Simulation summary

Q: What does PET-OMat-S (machine-learned potential) give for NbTa$_{2}$Hf$_{9}$O$_{3}$ [P$\bar{3}$m1, trigonal]?
A: The mean atomic volume is 17.6 A^3/atom.

Q: What does DFT-LDA give for Pd$_{2}$RhY$_{2}$LaGe$_{3}$ [Amm2, orthorhombic]?
A: The heat of formation is -0.96 eV/atom.

Q: What does optB88-vdW give for Cu$_{4}$Pd$_{4}$La$_{3}$ [Immm, orthorhombic] (remark: doubtful: it includes the strain energy of another functional's geometry)?
A: The heat of formation is -0.55 eV/atom.

Q: What does DFT (PBEsol) give for YSc2GaC [P4/mmm]?
A: The mean atomic volume is 19.0 A^3/atom.

Task: estimate the HLE17 result for CrNi$_{4}$Se$_{8}$ [F$\bar{4}$3m, cubic] (remark: not the ground state).
Answer: theoretical band gap E$_{g}$ 0.00 eV

Q: What does rVV10 give for Al$_{3}$Cr$_{4}$Nb [P4/mmm, tetragonal]?
A: The near-Fermi-level density of states (DOS, window half-width ≈ 0.2 eV) is 0.675 states/eV per atom, the spin polarization P close to the Fermi level is -8.11 %, the Voigt–Reuss–Hill shear modulus is 86.88 GPa, the E$_{Hill}$ is 215.9 GPa, the c$_{11}$ is 233.8 GPa and the c$_{12}$ is 106.8 GPa.

Q: What does PET-MAD-S 1.6 (machine-learned potential) give for ordered Ge$_{0.2}$Si$_{0.8}$C [P3m1, trigonal]?
A: The mean atomic volume is 10.7 A^3/atom.

Q: What does hybrid DFT (HSE06) give for Y2PtZn [P4/mmm]?
A: The theoretical band gap E$_{g}$ is 0.00 eV.

Task: estimate the PET-OMat-S (machine-learned potential) result for CoFe$_{2}$Pt$_{3}$ [Pmm2, orthorhombic].
Answer: heat of formation -0.11 eV/atom

Q: What does DFT (PBEsol) give for ZrSrSe$_{3}$ [Pnma, orthorhombic] (uniaxial strain ∥ [001]: +1%, transverse dimensions constant)?
A: The theoretical band gap E$_{g}$ is 0.24 eV.

Task: estimate the DFT (PBEsol) result for Ni$_{2}$Pd$_{4}$Ti$_{2}$B [I4/mmm, tetragonal] (remark: doubtful: the cell is unstable against strain in DFT).
Answer: c$_{11}$ 146.2 GPa, c$_{12}$ 288.4 GPa, c$_{13}$ 167.7 GPa, c$_{33}$ 235.7 GPa and c$_{44}$ -24.34 GPa

Task: estimate the DFT-LDA result for V4WC4N [R-3m].
Answer: near-Fermi-level density of states (DOS, window half-width ≈ 0.2 eV) 0.492 states/eV per atom